First-principles data

Calculations on a neutral Ta monovacancy (v$_{Ta}$) in tantalum niobium vanadium nitride (TaNb$_{3}$VN$_{5}$) (Amm2) (50-atom supercell, referenced to the pure elements) with PET-OMat-S (machine-learned potential) yield a defect formation enthalpy ΔH$_{f}$ of 2.76 eV. Calculations on a neutral As vacancy in Ca6NiAs2 (P-62m) (27-atom cell, from the pure elements) with DFT (PBEsol) yield a defect formation enthalpy ΔH$_{f}$ of 3.21 eV. With hybrid DFT (HSE06), we obtain for neutral O in an interstitial position (O$_{i}$) in Hg$_{3}$SeTe$_{2}$ (P3m1) (36-atom supercell, referenced to the pure elements) (remark: doubtful: it includes the strain energy of another functional's geometry) a defect formation enthalpy ΔH$_{f}$ of 0.25 eV. With DFT (r2SCAN), we obtain for a neutral Hf-on-Fe antisite (HfFe) in HfFeRhIn intermetallic (F$\bar{4}$3m) (32-atom supercell, referenced to the pure elements) (remark: doubtful) a defect formation enthalpy ΔH$_{f}$ of 0.30 eV. With DFT (LDA), we obtain for a neutral Ba self-interstitial (Ba$_{i}$) in BaCrO$_{6}$Se (C2) (27-atom supercell, referenced to the pure elements) (remark: doubtful: it includes the strain energy of another functional's geometry) a defect formation enthalpy ΔH$_{f}$ of -1.90 eV. With PET-OMAD-S (machine-learned potential), we obtain for a neutral Ag-on-Au antisite (AgAu) in AuAgIn intermetallic (I4mm) (27-atom supercell, referenced to the pure elements) a defect formation enthalpy ΔH$_{f}$ of 0.24 eV. With PET-MAD-S 1.6 (machine-learned potential), we obtain for a neutral Ca monovacancy (VCa) (site 2 of 2) in calcium iridium boride (Ca$_{2}$IrB) (R3m) (28-atom supercell, referenced to the pure elements) a defect formation enthalpy ΔH$_{f}$ of 1.66 eV. With DFT (PBEsol), we obtain for a neutral O self-interstitial (O$_{i}$) in hafnium vanadium tungsten oxide (HfV$_{2}$WO$_{10}$) (P4) (28-atom supercell, referenced to the pure elements) a defect formation enthalpy ΔH$_{f}$ of 0.26 eV. With rVV10, we obtain for a neutral Cr interstitial in CrAlSe3 (Cmc21) (30-atom cell, from the pure elements) a defect formation enthalpy ΔH$_{f}$ of 1.64 eV. With DFT (r2SCAN), we obtain for a neutral Y-on-Al antisite (YAl) (next to 5 Al, 2 Y and 3 Zn) in Y$_{3}$Zn$_{4}$Al$_{7}$ intermetallic (P$\bar{1}$) (28-atom supercell, referenced to the pure elements) a defect formation enthalpy ΔH$_{f}$ of 1.53 eV. Calculations on neutral H in an interstitial position (H$_{i}$) in yttrium indium oxide (Y$_{3}$InO) (P6$_{3}$/mmc) (30-atom supercell, referenced to the pure elements) with r²SCAN+rVV10 (remark: doubtful: it includes the strain energy of another functional's geometry) yield a defect formation enthalpy ΔH$_{f}$ of -1.03 eV. With DFT (LDA), we obtain for a neutral Sr-on-In antisite (SrIn) (site 3 of 4) in SrMg$_{2}$In$_{9}$ intermetallic (P4/mmm) (24-atom supercell, referenced to the pure elements) (remark: doubtful: it includes the strain energy of another functional's geometry) a defect formation enthalpy ΔH$_{f}$ of -0.87 eV. With DFT (r2SCAN), we obtain for a neutral N monovacancy (VN) (next to 1 Al and 5 Ta) in tantalum molybdenum aluminum nitride (Ta$_{2}$MoAlN$_{2}$) (P4/nmm) (48-atom supercell, referenced to the pure elements) (remark: doubtful) a defect formation enthalpy ΔH$_{f}$ of 2.09 eV. With MACE-MPA-0 (machine-learned potential), we obtain for a neutral Rb vacancy in RbO8 (P4/mmm) (36-atom cell, O-rich) (remark: doubtful: it includes the strain energy of another functional's geometry) a defect formation enthalpy ΔH$_{f}$ of -1.85 eV. With hybrid DFT (HSE06), we obtain for a neutral Ag vacancy (site 1 of 3) in La4PdAg3 (Pmm2) (32-atom cell, from the pure elements) (remark: doubtful: it includes the strain energy of another functional's geometry) a defect formation enthalpy ΔH$_{f}$ of 0.86 eV. Calculations on a neutral N vacancy (site 1 of 3) in Nb4VN5 (P-6m2) (40-atom cell, from the pure elements) with DFT (r2SCAN) yield a defect formation enthalpy ΔH$_{f}$ of 4.68 eV. With r²SCAN+D3(BJ), we obtain for neutral O in an interstitial position (O$_{i}$) in Y$_{3}$Ir$_{2}$Ga$_{9}$ intermetallic (C2/m) (28-atom supercell, referenced to the pure elements) (remark: doubtful: it includes the strain energy of another functional's geometry) a defect formation enthalpy ΔH$_{f}$ of -2.50 eV. With DFT (PBEsol), we obtain for a neutral Zr-on-Ta antisite (ZrTa) in Zr$_{2}$TaRh intermetallic (P4/mmm) (32-atom supercell, referenced to the pure elements) a defect formation enthalpy ΔH$_{f}$ of -0.04 eV. With DFT (r2SCAN), we obtain for a neutral Zr monovacancy (VZr) (next to 2 O) in COZr$_{6}$ (R32) (32-atom supercell, referenced to the pure elements) a defect formation enthalpy ΔH$_{f}$ of 2.92 eV. With DFT (PBEsol), we obtain for a neutral Mn self-interstitial (Mn$_{i}$) in Ag$_{2}$GeMnTe$_{4}$ (I$\bar{4}$2m) (32-atom supercell, referenced to the pure elements) a defect formation enthalpy ΔH$_{f}$ of 0.97 eV. With PBEsol+D3, we obtain for a neutral copper-on-indium antisite defect (Cu$_{In}$) in CuIn$_{2}$AsTe$_{2}$ (I-4m2) (30-atom cell, chemical potentials of the pure elements) (remark: doubtful: it includes the strain energy of another functional's geometry) a defect formation enthalpy ΔH$_{f}$ of 1.47 eV. With OFR2, we obtain for a neutral Ag-on-Ir antisite (AgIr) in MgIrAgIn intermetallic (F$\bar{4}$3m) (32-atom supercell, referenced to the pure elements) (remark: doubtful: it includes the strain energy of another functional's geometry) a defect formation enthalpy ΔH$_{f}$ of 0.28 eV. Calculations on a neutral Zr-on-Si antisite in Zr2PtSi2 (Immm) (35-atom cell, from the pure elements) with DFT (r2SCAN) yield a defect formation enthalpy ΔH$_{f}$ of 3.51 eV. With hybrid DFT (HSE06), we obtain for a neutral Si vacancy (site 3 of 4) in Si7C5Ge2 (Imm2) (28-atom cell, from the pure elements) (remark: doubtful: it includes the strain energy of another functional's geometry) a defect formation enthalpy ΔH$_{f}$ of 0.76 eV.